DFT results

Task: estimate the r²SCAN result for GaAl3P3Sb (Cm).
Answer: volume per atom 22.5 Å³ per atom